At the ωB97M-V/SMD//B3LYP-D4 level, aqueous-phase rupture of the Si–O linkage by H2O, facilitated by H3PO4, in titanium silicate modeled as the cluster Si(OH)3-OTi(OH)3 (with 3 extra explicit water molecules and 1 M etchant, via an associative route) (remark: this method missed its lab check; the change with temperature is unreliable; the metal has fewer neighbors than in many solids, so may react far more easily than its film; the metal may hold too few waters; forms with a further bridge, which can be much lower, were left out) shows an overall free-energy barrier ΔG‡ (80 °C, largest climb from the reactants or any earlier minimum) of 81.5 kJ/mol, a log10 of the pseudo-first-order Eyring rate constant per bond in s⁻¹ at 80 °C and 1 mol/L etchant of 0.8, an overall free-energy barrier ΔG‡ (160 °C, largest climb from the reactants or any earlier minimum) of 83.7 kJ/mol and a log10 of the pseudo-first-order Eyring rate constant per bond in s⁻¹ at 160 °C and 1 mol/L etchant of 2.9.

At the ωB97M-V/SMD//B3LYP-D4 level, the aqueous GeH2(OH)-SeGeH3 + HCl reaction (Ge–Se cleavage, GeSe cluster model) (associative reaction path, 1 M etchant as a preformed complex, 3 added explicit waters) (remark: this method missed its lab check; the change with temperature is unreliable) shows an overall free-energy barrier ΔG‡ (80 °C, largest climb from the reactants or any earlier minimum) of 67.2 kJ/mol and a log10 of the reaction rate per bond in 1/s from the Eyring equation at 80 °C with the preassociated etchant complex at 1 M of 2.9.

At the ωB97M-V/SMD//B3LYP-D4 level, the aqueous cleavage of the Si-Si bond of SiH3-SiH3 (a cluster model of silicon) by F⁻ (with 2 extra explicit water molecules and 1 M etchant, via an associative route) (remark: this method missed its lab check; the change with temperature is unreliable; rough, as its top isn't a saddle) shows an overall free-energy barrier ΔG‡ (80 °C, largest climb from the reactants or any earlier minimum) of 78.4 kJ/mol and a log10 of the pseudo-first-order Eyring rate constant per bond in s⁻¹ at 80 °C and 1 mol/L etchant of 1.3.

At the ωB97M-V/SMD//B3LYP-D4 level, the aqueous Ge(OH)3-OGe(OH)3 + HF reaction (Ge–O cleavage, GeO2 cluster model) (with 4 extra explicit water molecules and 1 M etchant, via an associative route) (remark: this method missed its lab check; the change with temperature is unreliable) shows a Δ‡G at 80 °C (greatest increase from the reactants or any preceding local minimum, counting those off the path) of 46.5 kJ/mol and a log10 of the pseudo-first-order Eyring rate constant per bond in s⁻¹ at 80 °C and 1 mol/L etchant of 6.0.

At the ωB97M-V/SMD//B3LYP-D4 level, the reaction of the F⁻ anion with Si(GeH3)3–OH (model compound for SiGe) that cleaves the Si–O linkage in water (with 3 extra explicit water molecules and 1 M etchant, via an associative route) (remark: this method missed its lab check; the change with temperature is unreliable) shows an overall free-energy barrier ΔG‡ (80 °C, largest climb from the reactants or any earlier minimum) of 97.7 kJ/mol and a log10 of the pseudo-first-order Eyring rate constant per bond in s⁻¹ at 80 °C and 1 mol/L etchant of -1.6.